DFT results

Formula  Symmetry  Theory  Remark  Result
Ba<sub>2</sub>CoO<sub>4</sub>  #63  r2SCAN+U  -  mean atomic spin moment of cobalt including its induced spin density 5 μ_B
RhRuO<sub>4</sub>  #65  r²SCAN  With all its spins parallel, the crystal lies 13 meV per spin above this order in r2SCAN, which is far less than in the model. So its spins don't follow the model, and none of these values can be relied on  mean atomic spin moment of ruthenium including its induced spin density 0.39 μ_B